spin-polarized r²SCAN+rVV10 on geometries relaxed without spin gives a shorted capacitor of polar (Pca21) HfO2 (001) between O-ended IrO2(100) electrodes (8 cation planes thick, rutile IrO2 strained to fit the film, abrupt single-domain model, polarization counted from cubic fluorite) (remark: the same calculation in HSE06 missed its lab check; the electrode is strained by up to 5.1%; the film became distorted at an interface) an electron SBH at the interface on the tail side of the polarization vector of 3.94 eV, an n-type SBH (polarization into the interface) of 2.02 eV, a hole barrier height for polarization directed away from the interface of 1.00 eV and a p-type Schottky barrier with polarisation pointing towards the interface of 2.92 eV.
PBEsol with a finer k-mesh on r²SCAN+rVV10 geometries predicts that the short-circuited Al/KNbO$_3$/Al heterostructure (tetragonal P4mm film, all layers (001)-oriented) (17 cation planes thick, ending in NbO2, fcc Al strained to fit the film, abrupt single-domain model) (remark: the same calculation in HSE06 missed its lab check; sensitive to the k-mesh; carriers spilled into the film in r2SCAN+rVV10, so barriers and fields reflect a pinned band edge, not the interface) has an electron SBH at the interface on the tail side of the polarization vector of -0.27 eV, an n-type SBH (polarization into the interface) of -0.26 eV, a hole barrier height for polarization directed away from the interface of 1.82 eV and a p-type Schottky barrier with polarisation pointing towards the interface of 1.81 eV.
PBEsol with a finer k-mesh on r²SCAN+rVV10 geometries predicts that the short-circuited V/o-Hf$_{0.5}$Zr$_{0.5}$O$_2$/V heterostructure (polar Pca2_1 phase, all layers (111)-oriented) (t$_{FE}$ = 6 cation layers, cation-ordered, V (bcc) strained to the FE, abrupt interfaces, single domain, P referenced to Fm-3m fluorite) (remark: the same calculation in HSE06 missed its lab check; an electrode reconstructed) has an electron SBH at the interface on the tail side of the polarization vector of 0.81 eV, an n-type SBH (polarization into the interface) of 0.97 eV, a hole barrier height for polarization directed away from the interface of 3.20 eV and a p-type Schottky barrier with polarisation pointing towards the interface of 3.04 eV.
LDA on r²SCAN+rVV10 geometries predicts that a shorted capacitor of polar (Pca21) ZrO2 (111) between Al(111) electrodes (6 cation planes thick, fcc Al strained to fit the film, abrupt single-domain model, polarization counted from cubic fluorite) (remark: the same calculation in HSE06 missed its lab check) has an electron SBH at the interface on the tail side of the polarization vector of 0.62 eV, an n-type SBH (polarization into the interface) of 0.74 eV, a hole barrier height for polarization directed away from the interface of 3.18 eV and a p-type Schottky barrier with polarisation pointing towards the interface of 3.06 eV.
HSE06 band edges on the r²SCAN+rVV10 line-up predicts that a CoAl/ZrO$_2$/CoAl capacitor (polar Pca2_1 (001) film, (110) electrodes, short-circuited) (film: 8 cation layers, single domain, electrodes: CsCl-type CoAl strained to film, interfaces: abrupt, polarization reference: cubic fluorite) (remark: this method missed its lab check; the electrode is strained by up to 6.5%; sensitive to spin) has an electron SBH at the interface on the tail side of the polarization vector of 1.65 eV, an n-type SBH (polarization into the interface) of 2.43 eV, a hole barrier height for polarization directed away from the interface of 3.91 eV and a p-type Schottky barrier with polarisation pointing towards the interface of 3.12 eV.
HSE06 band edges on the r²SCAN+rVV10 line-up predicts that a short-circuited SrIrO$_3$/BaTiO$_3$/SrIrO$_3$ (001) capacitor with a tetragonal P4mm film and SrO-terminated electrodes (17 cation layers, TiO$_2$-terminated, cubic perovskite SrIrO$_3$ strained to match the film, abrupt interfaces, single domain) (remark: this method missed its lab check) has an electron SBH at the interface on the tail side of the polarization vector of 1.48 eV, an n-type SBH (polarization into the interface) of 0.86 eV, a hole barrier height for polarization directed away from the interface of 1.84 eV and a p-type Schottky barrier with polarisation pointing towards the interface of 2.46 eV.
TASK on r²SCAN+rVV10 geometries gives a wurtzite Al$_{0.67}$Sc$_{0.33}$N(0001) film sandwiched between two Mo(110) electrodes under short-circuit boundary conditions (thickness 6 cation layers, zigzag-chain ordering of the minority cation, bcc-Mo strained to the film's in-plane lattice, single domain, abrupt interfaces) (remark: the same calculation in HSE06 missed its lab check; the film is so thin that its interfaces distort its middle) an electron SBH at the interface on the tail side of the polarization vector of 1.24 eV, an n-type SBH (polarization into the interface) of 1.78 eV, a hole barrier height for polarization directed away from the interface of 2.68 eV and a p-type Schottky barrier with polarisation pointing towards the interface of 2.14 eV.
HSE06 band edges on the r²SCAN+rVV10 line-up gives a shorted capacitor of wurtzite Al0.67Sc0.33N (0001) between N-ended ZrN(111) electrodes (8 cation planes thick, ordered alloy with zigzag chains of the rarer cation, rock-salt ZrN strained to fit the film, abrupt single-domain model) (remark: this method missed its lab check; an electrode reconstructed) an electron SBH at the interface on the tail side of the polarization vector of 2.38 eV, an n-type SBH (polarization into the interface) of 1.60 eV, a hole barrier height for polarization directed away from the interface of 1.66 eV and a p-type Schottky barrier with polarisation pointing towards the interface of 2.44 eV.
spin-polarized r²SCAN+rVV10 on geometries relaxed without spin predicts that a short-circuited SrRuO$_3$/BaTiO$_3$/SrRuO$_3$ (001) capacitor with a tetragonal P4mm film and RuO$_2$-terminated electrodes (17 cation layers, BaO-terminated, cubic perovskite SrRuO$_3$ strained to match the film, abrupt interfaces, single domain) (remark: the same calculation in HSE06 missed its lab check; sensitive to spin) has an electron SBH at the interface on the tail side of the polarization vector of 0.95 eV, an n-type SBH (polarization into the interface) of 0.24 eV, a hole barrier height for polarization directed away from the interface of 1.25 eV and a p-type Schottky barrier with polarisation pointing towards the interface of 1.96 eV.
LDA on r²SCAN+rVV10 geometries predicts that a wurtzite AlN(0001) film sandwiched between two Nb(110) electrodes under short-circuit boundary conditions (single-domain slab with 8 cation planes, bcc niobium strained to fit it, atomically abrupt interfaces) (remark: the same calculation in HSE06 missed its lab check) has an electron SBH at the interface on the tail side of the polarization vector of 1.90 eV, an n-type SBH (polarization into the interface) of 2.34 eV, a hole barrier height for polarization directed away from the interface of 2.44 eV and a p-type Schottky barrier with polarisation pointing towards the interface of 2.00 eV.
PBEsol on r²SCAN+rVV10 geometries predicts that the TaC/o-Hf$_{0.5}$Zr$_{0.5}$O$_2$/TaC stack in short circuit ((001)-oriented Pca2_1 film, Ta-terminated (111) electrodes) (NaCl-type TaC strained onto a cation-ordered film of 8 cation planes, sharp-interface monodomain model, polarization relative to the cubic CaF₂-type structure) (remark: the same calculation in HSE06 missed its lab check) has an electron SBH at the interface on the tail side of the polarization vector of 0.90 eV, an n-type SBH (polarization into the interface) of 1.43 eV, a hole barrier height for polarization directed away from the interface of 3.16 eV and a p-type Schottky barrier with polarisation pointing towards the interface of 2.64 eV.
PBEsol on r²SCAN+rVV10 geometries predicts that a shorted capacitor of wurtzite Al0.67Sc0.33N (0001) between Ta(111) electrodes (8 cation planes thick, ordered alloy with zigzag chains of the rarer cation, bcc Ta strained to fit the film, single domain) (remark: the same calculation in HSE06 missed its lab check; the electrode is strained by up to 5.3%; an electrode reconstructed; an interface reacted) has an electron SBH at the interface on the tail side of the polarization vector of 0.83 eV, an n-type SBH (polarization into the interface) of 0.39 eV, a hole barrier height for polarization directed away from the interface of 1.82 eV and a p-type Schottky barrier with polarisation pointing towards the interface of 2.26 eV.
HSE06 band edges on the r²SCAN+rVV10 line-up predicts that t-BaTiO$_3$(001) (space group P4mm) between Ru-terminated RuAl(001) electrodes in short circuit (17 cation-containing layers, TiO$_2$ facing the electrodes, RuAl of CsCl type strained into registry with the film, atomically abrupt, monodomain) (remark: this method missed its lab check; the electrode is strained by up to 5.9%; carriers spilled into the film in r2SCAN+rVV10, so barriers and fields reflect a pinned band edge, not the interface) has an electron SBH at the interface on the tail side of the polarization vector of 0.99 eV, an n-type SBH (polarization into the interface) of 0.32 eV, a hole barrier height for polarization directed away from the interface of 2.32 eV and a p-type Schottky barrier with polarisation pointing towards the interface of 3.00 eV.
LDA on r²SCAN+rVV10 geometries predicts that the SrVO$_3$(001)/Pca2_1-HfO$_2$(001)/SrVO$_3$(001) heterostructure in short circuit with SrO electrode termination at both interfaces (8 cation planes thick, cubic perovskite SrVO3 strained to fit the film, abrupt single-domain model, polarization counted from cubic fluorite) (remark: the same calculation in HSE06 missed its lab check; the electrode is strained by up to 7.2%; sensitive to spin) has an electron SBH at the interface on the tail side of the polarization vector of 1.75 eV, an n-type SBH (polarization into the interface) of 2.24 eV, a hole barrier height for polarization directed away from the interface of 2.62 eV and a p-type Schottky barrier with polarisation pointing towards the interface of 2.12 eV.
LDA on r²SCAN+rVV10 geometries predicts that the short-circuited Rh/PbTiO$_3$/Rh heterostructure (tetragonal P4mm film, all layers (001)-oriented) (17 cation planes thick, ending in TiO2, fcc Rh strained to fit the film, abrupt single-domain model) (remark: the same calculation in HSE06 missed its lab check; carriers spilled into the film in r2SCAN+rVV10, so barriers and fields reflect a pinned band edge, not the interface) has an electron SBH at the interface on the tail side of the polarization vector of 0.45 eV, an n-type SBH (polarization into the interface) of -0.33 eV, a hole barrier height for polarization directed away from the interface of 1.13 eV and a p-type Schottky barrier with polarisation pointing towards the interface of 1.92 eV.
RPBE on r²SCAN+rVV10 geometries predicts that a shorted capacitor of tetragonal (P4mm) PbZr0.5Ti0.5O3 (001) between Al(001) electrodes (17 cation planes thick, ending in (Zr,Ti)O2, ordered alloy, fcc Al strained to fit the film, abrupt single-domain model) (remark: the same calculation in HSE06 missed its lab check; carriers spilled into the film in r2SCAN+rVV10, so barriers and fields reflect a pinned band edge, not the interface) has an electron SBH at the interface on the tail side of the polarization vector of -0.22 eV, an n-type SBH (polarization into the interface) of 0.52 eV, a hole barrier height for polarization directed away from the interface of 2.70 eV and a p-type Schottky barrier with polarisation pointing towards the interface of 1.96 eV.
PBEsol on r²SCAN+rVV10 geometries gives t-PbTiO$_3$(001) (space group P4mm) between Rh-terminated RhAl(001) electrodes in short circuit (16 cation planes thick, ending in TiO2 below and PbO above, CsCl-type RhAl strained to fit the film, abrupt single-domain model, polarized toward the top interface) (remark: the same calculation in HSE06 missed its lab check; the electrode is strained by up to 7.8%) an electron SBH at the interface on the tail side of the polarization vector of 0.80 eV, an n-type SBH (polarization into the interface) of 0.54 eV, a hole barrier height for polarization directed away from the interface of 0.88 eV and a p-type Schottky barrier with polarisation pointing towards the interface of 1.14 eV.
TASK on r²SCAN+rVV10 geometries gives a short-circuited SrRuO$_3$/PbTiO$_3$/SrRuO$_3$ (001) capacitor with a tetragonal P4mm film and SrO-terminated electrodes (17 cation planes thick, ending in TiO2, cubic perovskite SrRuO3 strained to fit the film, abrupt single-domain model, with Hf in place of all the outermost cations at its top interface, polarized toward the top interface) (remark: the same calculation in HSE06 missed its lab check; sensitive to spin; a band edge is near the Fermi level in r2SCAN+rVV10, so carriers may spill into the film) an electron SBH at the interface on the tail side of the polarization vector of 1.95 eV, an n-type SBH (polarization into the interface) of 0.30 eV, a hole barrier height for polarization directed away from the interface of 0.51 eV and a p-type Schottky barrier with polarisation pointing towards the interface of 2.17 eV.
HSE06 band edges on the r²SCAN+rVV10 line-up gives a short-circuited Cu(110)/Hf$_{0.5}$Zr$_{0.5}$O$_2$(001)/Cu(110) capacitor with a polar Pca2_1 film (8 cation layers thick, ordered alloy, fcc Cu strained to match the film, abrupt interfaces, single domain, polarization relative to cubic fluorite) (remark: this method missed its lab check) an electron SBH at the interface on the tail side of the polarization vector of 2.33 eV, an n-type SBH (polarization into the interface) of 2.47 eV, a hole barrier height for polarization directed away from the interface of 3.43 eV and a p-type Schottky barrier with polarisation pointing towards the interface of 3.29 eV.
PBEsol in Quantum ESPRESSO on r²SCAN+rVV10 geometries predicts that a zero-bias junction of w-AlN(0001) with Ti-terminated TiN(111) on both sides (monodomain ferroelectric 8 cation layers thick, rocksalt-structured TiN strained to be commensurate with it, sharp interfaces) (remark: the same calculation in HSE06 missed its lab check; sensitive to spin) has an electron SBH at the interface on the tail side of the polarization vector of 1.80 eV, an n-type SBH (polarization into the interface) of 2.08 eV, a hole barrier height for polarization directed away from the interface of 2.42 eV and a p-type Schottky barrier with polarisation pointing towards the interface of 2.13 eV.
r²SCAN+rVV10 gives a TiN(001)/P4mm-PbTiO$_3$(001)/TiN(001) capacitor under short-circuit boundary conditions (17 cation planes thick, ending in PbO, rock-salt TiN strained to fit the film, abrupt single-domain model) (remark: the same calculation in HSE06 missed its lab check; the electrode is strained by up to 8.1%; carriers spilled into the film in r2SCAN+rVV10, so barriers and fields reflect a pinned band edge, not the interface) an electron SBH at the interface on the tail side of the polarization vector of -0.11 eV, an n-type SBH (polarization into the interface) of -0.05 eV, a hole barrier height for polarization directed away from the interface of 2.15 eV and a p-type Schottky barrier with polarisation pointing towards the interface of 2.09 eV.
PBEsol in Quantum ESPRESSO on r²SCAN+rVV10 geometries gives (0001)-oriented wurtzite-type AlN between B-terminated TiB$_2$(0001) electrodes at zero bias (film thickness 8 cation planes, AlB$_2$-structured TiB$_2$ strained in-plane to match the film, atomically sharp interfaces, single-domain state) (remark: the same calculation in HSE06 missed its lab check) an electron SBH at the interface on the tail side of the polarization vector of 1.61 eV, an n-type SBH (polarization into the interface) of 2.80 eV, a hole barrier height for polarization directed away from the interface of 2.62 eV and a p-type Schottky barrier with polarisation pointing towards the interface of 1.43 eV.
HSE06 band edges on the r²SCAN+rVV10 line-up predicts that a wurtzite AlN(0001) film sandwiched between two Rh(110) electrodes under short-circuit boundary conditions (single-domain film of 8 cation layers, abrupt interfaces, fcc-Rh coherently strained to the film) (remark: this method missed its lab check) has an electron SBH at the interface on the tail side of the polarization vector of 3.69 eV, an n-type SBH (polarization into the interface) of 2.63 eV, a hole barrier height for polarization directed away from the interface of 1.95 eV and a p-type Schottky barrier with polarisation pointing towards the interface of 3.01 eV.
LDA on r²SCAN+rVV10 geometries gives an MFM capacitor at 0 V (ferroelectric: Pca21 HfO$_2$ (001), both electrodes: Co-terminated CoSi$_2$ (001)) (8 cation layers thick, fluorite-type CoSi$_2$ strained to match the film, abrupt interfaces, single domain, polarization relative to cubic fluorite) (remark: the same calculation in HSE06 missed its lab check; the electrode is strained by up to 5.6%) an electron SBH at the interface on the tail side of the polarization vector of 1.63 eV, an n-type SBH (polarization into the interface) of 2.74 eV, a hole barrier height for polarization directed away from the interface of 2.73 eV and a p-type Schottky barrier with polarisation pointing towards the interface of 1.63 eV.